Calculated properties

## VMoRu2 in No. 123
r2SCAN results
ε′(633 nm): -1.2
Im(ε) at 633 nm: 41